formula  symmetry  system  method  volume [Å³/atom]
WHfO5  #107  -  PBE  20
Co5NbTa2Ti2  #123  +1.5% (110) biaxial strain  PBE  14
Nb2TaHfN4  #10  P = 5 GPa  r2SCAN  11
RuTiBa2O6  #123  -  PET-OMat-S (machine-learned potential)  13